Calculated properties

Task: estimate the HSE result for a germanium dangling bond back-bonded to three oxygen atoms near the interface of GeO₂ with Ge(001) (within non-crystalline GeO₂, 3.6 Å from interface no. 2) (remark: one site in one model; shallow levels aren't counted).
Answer: stable defect charge at EF − EV = 0, with EV that of Ge 1 e and stable charge state at the Ge CBM -1 e